{"formula": "gaseous Zn(Me-amd)", "case": "name: (N,N'-dimethylacetamidinato)zinc", "xc": "ωB97X-D3(BJ)", "zero-point vibrational energy [eV]": 3.571}
{"formula": "Si vacancy with added H near the interface of SiO2 on Si(001) (model 3)", "case": "3.4 Å from interface 1 on the Si side", "xc": "r²SCAN", "remark": "one site in one model; one charge is only metastable; includes a wider rearrangement of the stack; the same calculation in HSE06 missed its lab check", "thermodynamic transition level ε(-1/-2) relative to the Si valence band maximum [eV]": 1.21}